Simulation summary

| Formula | Case | Functional | Remark | Length of the C atom's shortest bond, to N [Å] | Bader charge of the C atom [e] |
|---|---|---|---|---|---|
| substitutional C on the O site in an a-HfO2/a-SiO2 stack between TiN(001) electrodes with an excess of 1.7 O per nm² | in the electrode's outer plane at interface 2 (with the amorphous SiO2), at a site bonded to 1 Si + 1 Ti, 8.6×10¹³ per cm² | r2SCAN | one site in one model; the defect moves or rebonds away from this site | 1.440 | -0.93 |